{"compound": "InGaSe2", "system": "sheet, +1.5% biaxial strain in its plane", "method": "optB86b-vdW", "remark": "doubtful", "VBM depth below vacuum [eV]": 5.95}
{"compound": "As6 S1 Se4 Te4", "system": "nanosheet, in the unit cell of Sb6SSe4Te4", "method": "PBEsol", "remark": "doubtful: a control may not isolate what it is meant to, or may not be quite as described", "VBM depth below vacuum [eV]": 5.54}
{"compound": "TiSn3S7Se", "system": "sheet", "method": "r²SCAN+SOC", "VBM depth below vacuum [eV]": 6.75}
{"compound": "Hf1 Pt3 Se8", "system": "nanosheet, in-plane strain: +2.4%, biaxial", "method": "optB86b-vdW", "VBM depth below vacuum [eV]": 5.60}
{"compound": "Ga2 Se1 Te1", "system": "nanosheet", "method": "HSE06@PBE", "remark": "doubtful", "VBM depth below vacuum [eV]": 5.58}
{"compound": "WSSe", "system": "sheet, -1.5% biaxial strain in its plane", "method": "PBE0@PBE", "remark": "doubtful", "VBM depth below vacuum [eV]": 5.57}
{"compound": "Hf2 S6 Ti1", "system": "nanosheet, in-plane strain: -0.75%, biaxial", "method": "PBE", "VBM depth below vacuum [eV]": 6.36}
{"compound": "Hf1 S2 Se6 Sn3", "system": "nanosheet, in-plane strain: +0.75%, biaxial", "method": "PBE", "VBM depth below vacuum [eV]": 6.01}
{"compound": "Mo1 Se2", "system": "nanosheet", "method": "HSE06@PBE", "VBM depth below vacuum [eV]": 5.39}
{"compound": "Pt1 S2", "system": "nanosheet", "method": "HSEsol", "VBM depth below vacuum [eV]": 7.09}
{"compound": "Cd1 F2", "system": "nanosheet, +3.2% uniaxial strain along the shortest lattice vector", "method": "PBE", "VBM depth below vacuum [eV]": 8.69}
{"compound": "Au1 Br1", "system": "nanosheet, in-plane strain: -1%, biaxial", "method": "r2SCAN", "VBM depth below vacuum [eV]": 5.56}